Computed values

BaSrOsH6 (F-43m)
functional: r2SCAN
static dielectric constant κ: 10.6

NiLaBaO4 (I4mm)
functional: PBEsol
enthalpy of formation: -2.38 eV/atom